Calculated properties

| Formula | Symmetry | System | Method | Remark | Result |
|---|---|---|---|---|---|
| (11-20) CoNbGe surface | P63mc | 8.0 Å thick | r2SCAN | - | density of states N(E) averaged over approximately EF ± 0.2 eV 0.753 states/eV per atom |
| MnTi2Ba3O9 | P-3m1 | neutral Ba vacancy (V_Ba) (site 2 of 2), periodic cell with 30 atoms | r2SCAN+rVV10 | - | M_tot per cell 4.003 μB; maximum local spin moment 2.501 μB |
| A15 Mo3Ge | - | substitutional Fe on the Mo site (Fe_Mo), 1 out of 24 | PBEsol | - | density of states N(E) averaged over approximately EF ± 0.4 eV 0.548 states/eV per atom; spin polarization around the Fermi energy 3.02 %; M_tot per cell 1.979 μB; maximum local spin moment 1.794 μB |
| MgCu5 | F-43m | - | AM05 | - | density of states N(E) averaged over approximately EF ± 0.4 eV 0.340 states/eV per atom |
| DyWB4 | Pbam | - | MACE-MPA-0 (machine-learned potential) | - | volume 10.5 Å³ per atom |
| ScLa3As4Te4 | Pm | - | MACE-MPA-0 (machine-learned potential) | - | compression modulus 56 GPa |
| Ni3Cu | R-3m | - | WC | - | density of states N(E) averaged over approximately EF ± 0.2 eV 1.369 states/eV per atom; average vF 2.514 10⁵ m/s; spin polarization around the Fermi energy -72.57 %; maximum local spin moment 0.616 μB |
| Hf6N5 | C2/m | (110) surface, 4.6 Å film | SOGGA | - | density of states N(E) averaged over approximately EF ± 0.2 eV 0.605 states/eV per atom |
| BaAgBiS3 | P21/m | (010) surface, 8.2 Å film | HSE06 | - | calculated direct band gap 2.432 eV |
| ordered Hf0.5Zr0.25Ti0.25PtS4 | C2/m | - | PET-OMat-S+D3(BJ) (machine-learned potential) | - | volume 19.5 Å³ per atom |
| RhPt5 | Cmmm | (100) surface, 9.7 Å film | PBEsol | - | surface formation energy 2.34 J/m^2 |
| AlNiTh | P31m | substitutional Pb on the Al site (Pb_Al), 1 out of 9 | PBEsol | - | substitution energy 0.71 eV |
| strontium nickelate | Pm-3m | neutral Sr vacancy (V_Sr), periodic cell with 40 atoms | r2SCAN | doubtful | spin polarization around the Fermi energy -39.22 % |
| Ca3Ni2Zn2Sb4 | P-3m1 | neutral Ni vacancy, 33-atom cell | PBEsol | - | density of states N(E) averaged over approximately EF ± 0.4 eV 0.547 states/eV per atom; spin polarization around the Fermi energy -3.87 %; M_tot per cell 0.573 μB; maximum local spin moment 0.082 μB |
| (11-20) HfSrB2C2 surface | P-3m1 | 7.4 Å thick | PBEsol | - | vacuum work function 2.62 eV |
| MgCN2 | R-3m | Ga substituting for Mg, 6.25% Ga | r2SCAN | - | cell parameter a 3.267 angstrom; unit cell dimension c 14.14 angstrom; doped-site bond distance d_avg, averaged over the 6 nearest neighbours 2.225 angstrom; relative change in mean atomic volume 0.279 % |
| Cd2Zn5Te7 | R3m | neutral Te vacancy (site 4 of 7), 42-atom cell, from the pure elements | OFR2 | doubtful: it includes the strain energy of another functional's geometry | energy of formation 2.54 eV |
| P-AlTi3C | - | substitutional Zr on the Ti site (Zr_Ti), 1 out of 24 | MACE-MPA-0 (machine-learned potential) | - | substitution energy 0.43 eV |
| AuCaAs | P31m | substitutional Si on the As site (Si_As) (next to 3 Au and 6 Ca), 1 out of 9 | PET-MAD-S 1.6 (machine-learned potential) | - | substitution energy 1.00 eV |
| (010) InPdPt surface | C2/m | 6.2 Å thick | r2SCAN+SOC | - | density of states N(E) averaged over approximately EF ± 0.2 eV 0.493 states/eV per atom |
| lithium niobate-type zinc metagermanate | - | substitutional Rh on the Ge site (Rh_Ge), x_Rh = 12.5% | HSE06 | - | calculated widest gap in the density of states around EF 1.727 eV; calculated energy of the lowest unoccupied state relative to the highest occupied state 1.642 eV; M_tot per cell 1 μB; maximum local spin moment 0.696 μB |
| Al2BiTiO6 | R3 | - | vdW-DF2 | - | density of states N(E) averaged over approximately EF ± 0.4 eV 0.379 states/eV per atom; spin polarization around the Fermi energy 98.43 %; maximum local spin moment 0.876 μB |
| Sn4MoNb | I4/mcm | substitutional Bi on the Sn site (Bi_Sn), 1 out of 16 | SevenNet-l3i5 (machine-learned potential) | - | substitution energy 0.47 eV |
| ordered Hf0.25Zr0.75Sb0.5As0.5 | P3m1 | substitutional Zn on the As site (Zn_As) (next to 6 Zr), 1 out of 8 | LDA | - | density of states N(E) averaged over approximately EF ± 0.4 eV 0.443 states/eV per atom |
| ordered In0.2Al0.8P | I-4 | - | HISS | - | calculated direct band gap 3.131 eV |
| Ti8Cd2CuAg | Pmm2 | - | HSE06 | doubtful: it includes the strain energy of another functional's geometry | energy relative to the composition-weighted average of Ti4CdAg and Ti4CdCu in their Pmmn forms 2.612 meV/atom |
| AlIn5P5Sb | P3m1 | substitutional Ge on the P site (Ge_P) (site 2 of 5), 1 out of 15 | r2SCAN | - | substitution energy 1.35 eV |
| AgLiCs2Br4 | P4mm | - | HSE06 | - | cell parameter a 5.272 angstrom; unit cell dimension c 10.25 angstrom; density 4.082 g/cc; mean NN distance 2.889 angstrom; average Br nearest-neighbor distance 2.665 angstrom |
| HfSc2SiO7 | Cm | neutral O vacancy (V_O) (site 5 of 5), periodic cell with 44 atoms | GW (G0W0@PBEsol) | doubtful | calculated widest gap in the density of states around EF 3.491 eV |
| Cu2Ti4O | Fd-3m | - | r2SCAN+rVV10 | - | formation enthalpy -1.00 eV per atom |
| HfK2H2F4 | Amm2 | - | SevenNet-l3i5 (machine-learned potential) | - | θD^el 301.8 K |
| (001) Au2BaSiSe4 surface | I222 | 4.1 Å thick | PBEsol | - | calculated direct band gap 2.063 eV |